{"compound": "monoclinic TaSn3S8", "space_group": "C2/m", "system": "sheet, 1-layer-thick film", "method": "r2SCAN+D3(BJ)", "mean distance to the nearest neighbour [Å]": 2.515, "height between the outermost atoms [Å]": 3.038, "lattice constant a [Å]": 3.578, "lattice constant b [Å]": 12.83}
{"compound": "Mg3AuAg2", "system": "(101) film, about 9 Å thick ({310} on the underlying cubic axes), with Cu for the outermost Ag", "method": "DFT (PBEsol)", "density of states within about 0.2 eV of the Fermi level [states/eV per atom]": 0.364}